Calculated properties

r²SCAN gives AuB in I4/mmm, No. 139 a lowest optical-branch frequency at the BZ center (negative for an imaginary mode) of 80.14 cm^-1, an ab-plane electron-phonon resistivity at 300 K of 12.28 micro-ohm cm, a phonon resistivity ρph parallel to c at T = 300 K of 25.99 micro-ohm cm, an electron-phonon mass enhancement parameter λ of 0.616 and an electronic mean free path ℓ at 300 K of 7.645 nm.
r²SCAN+D3(BJ) gives Sc2B in P-3m1, No. 164 (on the lattice of Sc2C) a lowest optical-branch frequency at the BZ center (negative for an imaginary mode) of 174.5 cm^-1.